{"formula": "amorphous WO3 with 4.1 OH/nm² (model of the native oxide on W)", "case": "reaction Mo(cht)(CO)3 → C10H7MoO3* + H* (by C-H scission; Mo(cht)(CO)3 = tricarbonyl(cycloheptatriene)molybdenum), 1.46 nm² cell, gas at 10 Pa", "xc": "transition-state theory on rev-vdW-DF2//r2SCAN+rVV10", "remark": "this method missed its lab check on sticking probabilities; a higher saddle may lie on the way; an unconfirmed saddle; an upper limit; one patch of a glass that a learned potential made; with estimated vibrations", "log10 of the rate constant of the reaction from the adsorbed state in s⁻¹ (250 °C)": -6.6}
{"formula": "amorphous HfO2 surface bearing 6.7 OH groups per nm²", "case": "reaction O-H* + HfCp(OMe)3 → O-Hf(C5H5)(OMe)2* + MeOH (HfCp(OMe)3 = (cyclopentadienyl)trimethoxohafnium) at a full inhibitor layer of bis(dimethylamino)dimethylsilane (bound by SiMe2(NMe2)2 + H* → SiC4H12N* + C2H7N; 1.7 per nm²), 1.19 nm² cell, gas at 10 Pa", "xc": "transition-state theory on ωB97M-V//r2SCAN+rVV10", "remark": "not checked against measurements; from a constrained structure, not a true saddle; includes a rearrangement of the surface; one patch of a glass that a learned potential made; the top may be a constrained point on the way into the layer; with estimated vibrations", "log10 of the rate constant of the reaction from the adsorbed state in s⁻¹ (250 °C)": 1.3}
{"formula": "clean (110) facet of W", "case": "reaction MoCp2H2 → C10H11Mo* + H* (by C-H scission; MoCp2H2 = bis(cyclopentadienyl)dihydridomolybdenum) at a full inhibitor layer of bis(dimethylamino)dimethylsilane (bound by SiMe2(NMe2)2 → SiC4H12N* + C2H6N*; 1.3 per nm²), 1.48 nm² cell, gas at 10 Pa", "xc": "transition-state theory on r2SCAN+rVV10", "remark": "not checked against measurements; an unconfirmed saddle; other bonds change too; the inhibitors move aside, over an unknown barrier; the top may be a constrained point on the way into the layer; with estimated vibrations", "log10 of the rate constant of the reaction from the adsorbed state in s⁻¹ (250 °C)": 5.7, "log10 of the reverse rate constant in s⁻¹ (250 °C)": 3.9, "log10 of the reaction probability per collision (250 °C)": -5.7}
{"formula": "Cu2O(100) with 5.6 bridging OH per nm² (a model of copper's native oxide), carrying the product of Mo(cht)(CO)3 → Mo(cht)(CO)2* + CO", "case": "reaction Mo(cht)(CO)2* + H2 → MoH(CO)2(cht·H)*, 1.43 nm² cell, gas at 10 Pa", "xc": "transition-state theory on HSE06-D3(BJ)//r2SCAN+rVV10", "remark": "not checked against measurements; the reference surface relaxed to a lower form; with estimated vibrations", "log10 of the rate constant of the reaction from the adsorbed state in s⁻¹ (250 °C)": 1.0}